First-principles data

According to detailed balance with unit sticking on r2SCAN+rVV10//rev-vdW-DF2, cyclo[CH2CH2CH2CHCH] adsorbed on Ir(111) (remark: the same calculation in rev-vdW-DF2 missed its lab check on binding energies) has a log₁₀ of the desorption rate coefficient in s⁻¹ at 200 °C of -1.1, a log₁₀ of the desorption rate coefficient in s⁻¹ at 300 °C of 2.2 and a log₁₀ of the desorption rate coefficient in s⁻¹ at 400 °C of 4.6.
At the r2SCAN+rVV10 level, one CH4 molecule in a-SiO₂ with a low mass density (transition-state structure in the ring of 10 Si and 10 O forming one cell's limiting constriction, whose centre lies 2.07 Å from the nearest atom of the undistorted network, shortest contact 2.31 Å from guest H to host O) (remark: the glass is a bond-switching model) shows a net molecular charge (Bader) of 0.02 e, a max. bond length (molecule) of 1.090 Å, a max. glass-atom displacement of 1.63 Å, a strain energy stored in the glass of 0.64 eV and a locked-in strain energy following removal of the guest species of 0.31 eV.
According to a collision-limit estimate on CCSD(T)//PBE0-D3(BJ), the gas-phase reaction SnMe2F2 → SnMe2F + F (remark: not checked against measurements) has a log10 k_∞ (s⁻¹), upper bound, 200 °C of -38.6, a log10 k_∞ (s⁻¹), upper bound, 300 °C of -28.8 and a log10 k_∞ (s⁻¹), upper bound, 400 °C of -22.0.
At the r2SCAN with half a core hole level, an O atom (neighbours Zn at 1.98 Å (which has 4 O), Zn at 1.99 Å (5 O), In at 2.13 Å (5 O), In at 2.14 Å (5 O)) in amorphous In-Ga-Zn oxide (In:Ga:Zn = 10:1:1) (defect-free, quenched sample 4, 1 eV broadening, energy scale calibrated to ZnO's measured peak) (remark: such values missed their lab check; a learned potential made the glass) shows an O K-edge onset energy (σ = 0.25 Mb) of 531.43 eV, an O K-edge absorption centroid position in the 528–548 eV window of 538.93 eV, an oxygen K-edge absorption peak energy (1st of 4 peaks) of 534.7 eV, an energy of the 2nd of 4 peaks in the O K-edge XANES of 538.6 eV, an O K-edge XANES peak position (peak 3 of 4) of 540.8 eV and a position of the 4th of 4 absorption peaks at the O K edge of 543.4 eV.
According to rev-vdW-DF2, the reaction cyclo[C(CHCH)CCHCHCH]* → cyclo[C(CHC)CCHCHCH]* + H* on Rh(211) has a C-H separation at the saddle point for the dissociating bond of 1.60 Å, an imaginary frequency of the transition state (magnitude, rigid slab) of 797 1/cm, a net Bader charge on the adsorbate in the activated complex of -0.69 e and a change in forward activation energy on including zero-point energy of -0.13 eV.
At the r2SCAN-D4//ωB97X-D3(BJ) level, the reaction GaCl(NH₃)(g) + e⁻ → Ga(NH₃)(g) + Cl⁻(g) (remark: not checked against measurements) shows a thermochemical threshold E_th(0 K) of 1.23 eV.
At the r2SCAN+rVV10 level, the reaction Hf* + 4 F* + 4 Sn(acac)2(g) → Hf vacancy + Hf(acac)4(g) + 4 SnF(acac)(g) at a top Hf atom (originally bonded to 5 F and 1 O) on a-HfO₂ with 6.7 F/nm² (in-plane supercell area: 1.19 nm2) (remark: this method missed its lab check on which materials etch; one patch of a glass that a learned potential made; the surface is metastable, as it has a lower form) shows an overall ΔE per removed atom of 3.36 eV.
At the r2SCAN ΔSCF on HSE06 geometries level, an O atom (bonded to 2 Hf at 1.90 to 1.98 Å with an angle of 146°; 2.2 Å into the amorphous HfO2 from the interface) in a stack of HfO₂ on GaAs(001) (Ga-term.) (remark: atoms' shifts narrowly missed their lab check; one small model of the interface) shows an O 1s core-level shift with respect to the mean binding energy in the a-HfO₂ interior of -0.37 eV.